First-principles data

Task: estimate the ωB97M(2)//PBE0-D3(BJ) result for the gas-phase reaction Hf(SiH3)(NMe2)3 → Hf(SiH3)(NMe2)2 + NMe2 (remark: not checked against measurements).
Answer: enthalpy of bond dissociation at 298 K 433.8 kJ mol⁻¹

Task: estimate the CCSD(T)//PBE0-D3(BJ) result for the gas-phase reaction Zn(CF3)Cl → ZnCl + CF3 (remark: the same calculation in ωB97M-V missed its lab check).
Answer: enthalpy of bond dissociation at 298 K 308.9 kJ mol⁻¹